compound; system; functional; remark; result
Ge–Si bond oxidation in GeH2(SiH3)-SiH3 (SiGe model cluster) by aqueous HO2⁻; no further explicit waters, etchant at 1 mol/L, an alternative to the lowest path found, multistep oxidation; DLPNO-CCSD(T)/CBS//B3LYP-D4 plus ωB97M-V/SMD solvation; "this method missed its lab check; rough, as a constrained structure stands in for a saddle; with so few waters the separated reactants lie too high, so the etchant seems too reactive; ωB97M-V's barriers for Ge and SiGe are far above those from measured etch rates"; ΔG‡(25 °C, largest rise from reactants or any earlier minimum) 29.8 kJ/mol
Rh(211) with adsorbed H2; -; detailed balance with unit sticking on rev-vdW-DF2; this method missed its lab check on binding energies; "log10 of the thermal desorption rate constant k_des in s⁻¹ at 200 °C 8.3; log10 of the thermal desorption rate constant k_des in s⁻¹ at 300 °C 9.3; log10 of the thermal desorption rate constant k_des in s⁻¹ at 400 °C 10.0"